Crystal & Space group & Case & Theory & Remark & Result \\
\hline
CH3N(CH2)CH2CH2N(CH3)CH3 adsorbed on Al-terminated Ni2Al3(10-11) & - & - & optB88-vdW//rev-vdW-DF2 & the same calculation in rev-vdW-DF2 missed its lab check & formation energy E_f with respect to gaseous CH4, NH3 and H2 3.87 eV \\
second intermediate in the aqueous oxidation of the Ge-Si bond of Ge(OH)-Si at a corner of a ten-atom cage cut from silicon and capped with H, as on a (111) face, with Si elsewhere (a cluster model of SiGe) by H2O2 & - & 3 further explicit waters, etchant at 1 mol/L, multistep oxidation; at this point: with the bond broken and nothing in its place & B3LYP-D4/C-PCM & - & internuclear distance of the scissile Ge–Si bond to the leaving group 4.742 Å \\
the reaction SiH2Cl2* → SiH2Cl* + Cl* on Si-terminated TaSi2(10-12) precovered with 9.2 Cl per nm² & - & 1.53 nm² cell & rev-vdW-DF2 & this method missed its lab check on clean surfaces' barriers; the layer has a lower arrangement that the search missed; the surface itself rearranges; counts from the reactant's rearranged layer; the top may be too high, as its layer is in a higher form than the reactant's; may include a further rebuilding of the surface; the layer is metastable; only an estimate, as no saddle converged; it binds differently on the clean surface & change in apparent activation energy relative to the clean surface, both measured from the gas phase 3.08 eV \\
CH3CH2I(ads) → C2H5(ads) + I(ads) on Ru(0001) at a F precoverage of 11.8 nm⁻² & - & lateral cell area: 1.02 nm² & RPBE//rev-vdW-DF2 & the barrier may be far too high, as the path may not begin at the reactant's lowest pose; only an estimate, as no saddle converged & activation energy (Ea) relative to the adsorbed reactant state 2.64 eV; transition-state energy relative to the gas-phase reactant 2.39 eV; change in apparent activation energy relative to the clean surface, both measured from the gas phase 2.67 eV \\
amorphous phase of In-Ga-Zn-O with 2:1:3 cation stoichiometry & - & O atom (bonded to 2 In and 2 Zn at 2.01 to 2.24 Å), quenched sample no. 3, free of defects & r2SCAN meta-GGA & such values missed their lab check; a learned potential made the glass & C_Q(¹⁷O) 3.20 MHz; ηQ 0.33 \\
monoclinic ZrO2 & - & gold on the zirconium site, overall spin moment 1 μB when the defect charge is -4, 0 μB when it is -5 & r2SCAN meta-GGA & it has rearranged away from the named sites; one charge is never the lowest (negative U); an unsure charge correction; the host also self-traps holes; such barriers missed their lab check, and real ones can be far lower & ΔEb for hole capture, q = -5 (classical, from potential energy curves along the configuration coordinate) 2.06 eV; activation barrier for capture of a hole at charge -5, Marcus model 0.82 eV \\
N2H4* dissociation to 2 NH2* on the Ir(211) surface covered with 1.8 CH2CHCH2 per nm² & - & lateral cell area: 1.09 nm² & harmonic transition-state theory on optB88-vdW//rev-vdW-DF2 & the same calculation in rev-vdW-DF2 missed its lab check on clean surfaces' barriers & log10 kf(200 °C) in s⁻¹ 12.0; log10 kf(300 °C) in s⁻¹ 12.3; log10 kf(400 °C) in s⁻¹ 12.5; log10(k_rev/s⁻¹) at 300 °C, per site at unit coverages -10.7 \\
N on O's site near the interface of amorphous SiO2 on amorphous InGaZnO4 (model 2) & - & 6.4 Å into the amorphous InGaZnO4 from interface 1 & r2SCAN meta-GGA & one site in one model; the glass itself may hold the carrier; includes a wider rearrangement of the stack; an unsure charge correction; the same calculation in HSE06 missed its lab check & (+5/+4) charge transition level above the a-InGaZnO4 VBM 0.06 eV \\
V2AlC & P6_3/mmc, no. 194 & vacancy-mediated migration of potassium, occupying the Al lattice site, associated with a missing Al atom & optB86b-vdW on r2SCAN geometries & the same calculation in r2SCAN missed its lab check; diffusion in real samples may be far faster & diffusion activation energy at the equilibrium vacancy concentration, bulk Al reference 3.14 eV \\
(2×1)-reconstructed silicon (100) surface with one bromine atom bonded to each dimer atom & - & one impact of a neutral 5 eV F atom, normal incidence, b(Br) = 0.93 Å and b(Si) = 0.70 Å, with Br 2.1 Å above the top and Si at it, Ts = 0 K & r2SCAN molecular dynamics & not checked against measurements; one trajectory, not a mean & KE of reflected F 1.43 eV; kinetic energy of reflected fluorine normalised to its impact energy (E/E0) 28.5 %; angle of emergence of the backscattered F from the normal 37 °; angle between the incident and final velocities of the scattered F 143 ° \\
antipolar orthorhombic Pbca ZrO2 with a lanthanum cation fraction of 6.25% and a compensating oxygen-vacancy concentration of 1.56% of O sites & - & epitaxial constraint: polar phase (001), biaxial strain -1%, orientation of lowest energy for this phase, 1 SQS, Zr30La2O63 & HSE06 on r2SCAN+rVV10 geometries & not checked against measurements & energy difference from the polar Pca2_1 film, E − E_film(Pca2_1) -5.7 meV per formula unit \\
O2 adsorbed on diamond(111), with one H on each top C atom & - & coverage 1.14 per nm², intact & RPBE-D3//r2SCAN+rVV10 & not checked against measurements; the gap nearly closes, so it's sensitive to the cell and method & adsorption energy (negative if bound) -0.11 eV \\
amorphous Ga-Zn oxide (Ga:Zn = 2:1) & - & O atom (neighbours Ga at 1.85 Å (which has 4 O), Ga at 1.92 Å (4 O), Zn at 1.95 Å (3 O); 1.98 Å from the defect) at an O vacancy (charge +2; the missing O was bonded to 2 Ga and 1 Zn; nearest metals Ga at 2.3 Å, Zn at 2.3 Å, Ga at 2.4 Å, Ga at 3.1 Å and Ga at 3.4 Å), 1 eV broadening, energy scale calibrated to ZnO's measured peak & r2SCAN with a full core hole & not checked against measurements; a learned potential made the glass & O K-edge XAS peak cross-section (1st of 3 peaks) 1.30 Mb; O K-edge absorption cross section at the 2nd of 3 peaks 0.96 Mb; oxygen K-edge X-ray absorption cross section at peak 3 of 3 0.56 Mb \\
rearranged form of bare C54-TiSi2(001), after adsorbing 15.3 O per nm² & - & reaction O(g) → O(surface), A = 1.57 nm² per surface cell & r2SCAN+rVV10 & not checked against measurements; a rebuilt layer, which a real surface needn't reach & mean energy of reaction for building up this coverage from zero -7.15 eV \\
Ge dangling bond (backed by three O) with added OH near the interface of GeO2 on Ge(001) & - & 3.6 Å into the a-GeO2 from interface 2 & HISS & one site in one model; a nearby site is lower; a lower state of another sort isn't counted; the site was built around H, so may be tight; a lower structure may be missing; not checked against measurements & passivation reaction energy (negative = exothermic) with O2 and H2 molecules as reservoirs, EF at mid-gap of Ge -4.24 eV; passivation energy with H2O, releasing 1/2 H2 (negative if exothermic, Fermi level at Ge midgap) -1.48 eV \\
gas-phase oxidative addition Rh(hfac)(CO)2 + H2 → RhH2(hfac)(CO)2 & - & hfac: hexafluoroacetylacetonate & r2SCAN-D4//ωB97X-D3(BJ) & the same calculation in ωB97M-V missed its lab check on transition metals' reaction enthalpies & enthalpy of reaction at 298 K 29.9 kJ/mol \\
ordered Hf0.5Zr0.5O2 & Pc, no. 7 & silicon on the hafnium site neighboring tungsten on the hafnium site, polar orthorhombic phase, Hf and Zr in alternate (001) planes, charge +2, C1 symmetry, local vibrational mode: the 3rd highest of 3 found about its light atoms & r2SCAN meta-GGA & may lie within the host's longitudinal optical band & kinetic energy distribution (KED) fraction for the Si atom in the defect 0.35; squared amplitude of the normalised mass-weighted eigenvector on one O atom at a distance of 1.68 Å from the defect Si 0.25; squared amplitude of the normalised mass-weighted eigenvector on one O atom at a distance of 1.69 Å from the defect Si 0.14; squared amplitude of the normalised mass-weighted eigenvector on one O atom at a distance of 1.67 Å from the defect Si 0.04 \\
AlN(10-10), otherwise clean & - & reaction In(CH3)2* → InCH3* + CH3* (decomposition of an adsorbed fragment; the group's CH3 moves to a surface Al atom that is three or more bonds from its site, and its In atom bonds to a surface N atom that is two bonds from its site) at two bonded surface atoms (Al-H and N-In(CH3)2), lateral cell size 1.23 nm² & r2SCAN+rVV10 & - & change in the supercell dipole normal to the surface (positive outward), products adsorbed vs. before the step 0.23 e Å \\
clean InAs(111)B-2×2 & - & reaction HCl(g) → Cl* + H* (dissociative adsorption) at two atoms of one trimer (bare As and bare As), 1.92 nm² cell & transition-state theory on r2SCAN+rVV10 & this method missed its lab check on barriers; a lower path may exist & base-10 logarithm of the per-site rate (s⁻¹, per free site) of barrier crossing from the gas at 1 Torr and 400 °C -4.2; base-10 logarithm of the per-site rate (s⁻¹, per free site) of barrier crossing from the gas at 1 Torr and 550 °C -2.8; base-10 logarithm of the per-site rate (s⁻¹, per free site) of barrier crossing from the gas at 1 Torr and 700 °C -1.8; log10 k (s⁻¹) for barrier crossing from the adsorbed state, 400 °C 2.9; log10 k (s⁻¹) for barrier crossing from the adsorbed state, 550 °C 4.6; log10 k (s⁻¹) for barrier crossing from the adsorbed state, 700 °C 5.8 \\
amorphous In-Zn oxide (In:Zn = 1:2) & - & O atom (bonded to 1 In and 3 Zn; 4.00 Å from the defect) at interstitial H (charge +1; as a hydroxyl; nearest metals Zn at 2.4 Å, Zn at 2.5 Å, In at 2.7 Å, In at 2.7 Å and Zn at 3.0 Å) & HSE06 on r2SCAN geometries & such values missed their lab check; a learned potential made the glass & C_Q(¹⁷O) -1.47 MHz \\
As on Ga's site with added H near the interface of Al2O3 on cation-terminated In0.5Ga0.5As(001) & - & in the In0.5Ga0.5As layer, 9.3 Å from its lower cation-terminated (001) boundary with Al2O3 (interface 2) & HSE06 hybrid DFT & one site in one model; this method missed its lab check & isotropic HFCC (75As) of the atom with the largest spin population, charge state 0 224.6 MHz \\
Ge–H bond oxidation in Ge(GeH3)2(OH)-H (germanium cluster model) by aqueous H2O2 & - & 3 additional explicit water molecules, 1 M etchant, stepwise oxidation, alternative to the lowest pathway found & r2SCAN-D4/SMD//B3LYP-D4 & this method missed its lab check; ωB97M-V's barriers for Ge and SiGe are far above those from measured etch rates & effective activation Gibbs energy at 25 °C (maximum rise above the lowest preceding minimum, reactants included) 120.5 kJ/mol \\
β-Si3N4(0001) with 6.0 NH2 and 6.0 NH per nm² & - & etch step (*N)2Si(OH)2 + H2O(g) + H2O(g) → (*N)Si(OH)3 + *NH + H2O(g) (H2O breaking the Si-N back bond, with a second H2O as the proton's relay; once the site has reacted with 1 H2O; the site also has a dative bond to *NH2), 1.50 nm² cell & rev-vdW-DF2//r2SCAN+rVV10 & not checked against measurements & energy change on co-adsorbing the two unreacted molecules (negative means bound) -1.10 eV \\
Si vacancy near the interface of a HfO2/SiO2 stack on Si(110) & - & 2.7 Å into the Si from interface 4, the lower (110) face of Si against SiO2, at a site bonded to 4 Si & HSE06 hybrid DFT & one site in one model; this method missed its lab check & energy of the -1/-2 charge transition level above the valence-band maximum of silicon 1.09 eV; separation of the Si conduction-band bottom from the -1/-2 charge-state transition level, E_CBM − ε 0.03 eV; (-1/-2) charge transition level above the a-HfO2 VBM 3.67 eV; (-1/-2) charge transition level below the CBM of amorphous HfO2 1.88 eV; (-1/-2) charge transition level above the a-SiO2 VBM 4.68 eV; (-1/-2) charge transition level below the CBM of amorphous SiO2 2.79 eV \\
alpha-Al2O3 & R-3c & N on O's site next to a vacancy of O, net spin 1 μB at charge +2 and 0 μB at charge +1, in a metastable form at charge +2 & DD-r2SCAN + one-dimensional multiphonon theory with HSE06 coupling & such values missed their lab check badly, and real capture can be far faster & hole trapping cross-section at 300 K, direct multiphonon mechanism, trap charge +1 before capture 1.1e-19 cm² \\
bare Ag(111) substrate & - & ordered monolayer of the sulfonic acid C10H5F17O3S (R-SO3H → RSO3* + ½ H2, R = 1H,1H,2H,2H-perfluorodecyl), 1-molecule cell, 2.32 molecules/nm² & rev-vdW-DF2 & - & no. of gauche bonds in tails 0 per cell; average number of bonds to the surface 2 per molecule; average O–Ag bond length (molecule–surface) 2.29 Å \\
reaction SiH2Cl2* → SiH2Cl* + Cl* on Si-terminated PtSi(011) (axes b < a < c) precovered with 3.8 CH2CHCH2 per nm² & - & lateral cell area: 1.58 nm² & harmonic transition-state theory on RPBE//rev-vdW-DF2 & the barrier may be too high, as the path starts above the reactants' lowest state; the layer rearranges into a higher form than its reference, and a lower one may exist; the reactant is unbound in this method, so this means little & log10 kf(200 °C) in s⁻¹ -4.0; log10 kf(300 °C) in s⁻¹ -1.2; log10 kf(400 °C) in s⁻¹ 0.7 \\
BH3 adsorbed on Rh(111) precovered with 1.3 hfac per nm² & - & 1.57 nm² cell, hfac: hexafluoroacetylacetonate & r2SCAN+rVV10//rev-vdW-DF2 & the same calculation in rev-vdW-DF2 missed its lab check on clean surfaces; the slab's lower magnetic state isn't used; the clean surface's cell may differ in width & adsorption energy penalty vs. the clean surface (positive = weaker binding) -0.01 eV \\
MoCl5 on hydroxylated β-phase Ga2O3(010), 5.8 terminal and 5.8 bridging OH per nm² & - & coverage 0.73 per nm², reacted: MoOCl5 (with O from the surface, on Ga) & RPBE-D3//r2SCAN+rVV10 & not checked against measurements; other products may be lower & energy of reactive adsorption from the gas phase, negative for exothermic adsorption -2.45 eV \\
inward migration of F at the Ni-terminated (100) surface of δ-Ni2Si & - & cell axes with b < a < c, weakest-bound atom of 9.6 F/nm² adsorbed (5 per cell), the other adatoms kept on the surface, from the most stable surface site into the most stable site within the top 2.15 Å & BEEF-vdW + harmonic transition-state theory on rescaled rev-vdW-DF2 geometries and vibrations & not checked against measurements; the layer reconstructs the surface, and other reconstructions may be lower; metastable, as a structure with another adatom moved lies lower; the saddle leads to a state with another adatom moved & rate constant at 200 °C expressed as log₁₀(k/s⁻¹) -15.5; rate constant at 300 °C expressed as log₁₀(k/s⁻¹) -10.5; rate constant at 400 °C expressed as log₁₀(k/s⁻¹) -7.0 \\
amorphous In-Ga-Zn oxide (In:Ga:Zn = 1:2:1) & - & Ga atom (bonded to 5 O; 2.64 Å from the defect) at interstitial H (charge -1; as H on metal; nearest metals Ga at 1.5 Å, Ga at 2.6 Å, Ga at 2.8 Å, Ga at 3.4 Å and Zn at 3.4 Å) & r2SCAN meta-GGA & such values missed their lab check; a learned potential made the glass; usually not the lowest form at this charge; includes a lasting rearrangement of the glass & ⁷¹Ga quadrupole coupling C_Q (eQV_zz/h) -24.4 MHz; ηQ 0.14 \\
subsurface hydrogen occupying an interstitial position in Al-terminated NiAl(100) & - & weakest-bound of 7 H_ads per cell (10.6 nm⁻²) taken to its lowest-energy H_sub site ≤ 2.15 Å deep, the rest remaining H_ads & BEEF-vdW on rescaled rev-vdW-DF2 geometries & the same calculation in rev-vdW-DF2 missed its lab check on pure metals & energy referenced to hydrogen adsorbed on the surface 0.68 eV \\